| formula | symmetry | method | remark | mixing enthalpy with respect to P3m1 TiMoSTe3 and P3m1 TiWSTe3 [meV atom⁻¹] |
|---|---|---|---|---|
| monoclinic ordered TiMo0.5W0.5STe3 | Cm, monoclinic | HSE06 | doubtful: it includes the strain energy of another functional's geometry | -0.743 |